| compound | method | remark | N-Si distance in the transition state (breaking bond) [Å] | magnitude of the transition state's imaginary frequency (rigid slab) [cm-1] | net Bader charge on the adsorbate in the transition state [e] | zero-point correction to the forward barrier [eV] |
|---|---|---|---|---|---|---|
| the reaction SiF3N(CH3)2* → N(CH3)2* + SiF3* on Si-terminated C54-TiSi2(111) | rev-vdW-DF2 | the barrier may be too low, as DFT didn't follow the whole path; DFT didn't follow the whole path | 2.46 | 16 | -0.97 | -0.04 |